Compound & System & Theory & Remark & O-H stretching frequency in the harmonic approximation [1/cm] & R_O-H [Å] & Bader charge of the hydrogen atom [e] \\
\hline
hydrogen interstitial (H_i) in a-InGaZnO₄ quenched at a rate of 270 K/ps & q = +1, H attached to an O that binds Ga at 2.00 Å, Zn at 2.04 Å and Zn at 2.10 Å, with the second-nearest O 2.11 Å from H & r2SCAN & a learned potential made the glass; this method's wavenumbers just missed their lab check & 3431 & 0.983 & 0.60 \\
interstitial H in a non-crystalline In-Ga-Zn mixed oxide (In:Ga:Zn = 1:2:1 by moles of metal) & +1 charge state, Ga–OH–Zn hydroxyl, d(Ga–O) = 1.87 Å, d(Zn–O) = 2.10 Å, d(H···O) = 1.76 Å to the next O & r2SCAN & a learned potential made the glass; this method's wavenumbers just missed their lab check & 3334 & 0.985 & 0.63 \\
interstitial H in amorphous Ga-Zn oxide (Ga:Zn = 5:1) & charge +1, as a hydroxyl whose O is bonded to Ga at 1.83 Å, Ga at 2.06 Å, with the next O 2.08 Å from H & r2SCAN & a learned potential made the glass; this method's wavenumbers just missed their lab check & 3596 & 0.973 & 0.61 \\
interstitial H in amorphous In-Ga-Zn oxide (In:Ga:Zn = 2:1:2) & charge +1, as a hydroxyl whose O is bonded to Zn at 2.07 Å, In at 2.13 Å, In at 2.19 Å, with the next O 1.61 Å from H & r2SCAN & a learned potential made the glass; this method's wavenumbers just missed their lab check & 3039 & 0.998 & 0.61 \\